Simulation summary

We ran MS-PBEl on Fe$_{5}$RhPt$_{2}$ (I4/mmm) (+2% biaxial strain in the (001) plane) and found that its net magnetic moment is 2.04 μB/atom.
We ran DFT-PBEsol on La4Co3Zn (Pmm2) and found that its net magnetic moment is 0.08 μB/atom.
We ran rev-vdW-DF2 on Hf$_{2}$VSe$_{4}$Te$_{2}$ (C2/m) (at 3 GPa) and found that its net magnetic moment is 0.16 μB/atom.
When CoAlGe (P4/nmm) is calculated with vdW-DF2, the net magnetic moment is 0.13 μB/atom.
When Sc2Mn3Fe (P63/mmc) is calculated with DFT-PBEsol, the net magnetic moment is 0.23 μB/atom.
When NiB$_{2}$O$_{4}$ (C2/c) (spins up-down-up-down) is calculated with DFT-PBEsol, the net magnetic moment is 0.00 μB/atom.
We ran DFT-PBEsol on FeMnPt$_{3}$Ni (P4mm) (at 2 GPa) (remark: not the ground state) and found that its net magnetic moment is 1.15 μB/atom.
We ran DFT-PBEsol on Mn$_{2}$CoPt$_{2}$Pd$_{3}$ (Amm2) (on the lattice of Mn2CoPt2Ni3) and found that its net magnetic moment is 1.09 μB/atom.